First-principles data

Compound	System	Method	Remark	Isotropic component of the aluminum-27 hyperfine interaction [MHz]	²⁷Al dipolar hyperfine coupling b (A_∥ = a_iso + 2b) [MHz]
theta-Al2O3	nearest-neighbor V_Al–V_O pair, charge +2, spin 3/2, on the Al site with 4 O at a mean 1.77 Å and the O site with 3 Al at a mean 1.83 Å, about Cs symmetry, nucleus: Al with 6 O at 1.85 to 2.02 Å, 1.91 Å from the atom with the most spin, mean of 2 alike	r²SCAN on HSE06 geometries	the ground state is unsure; the isotropic part lacks core polarization	-8.15	0.37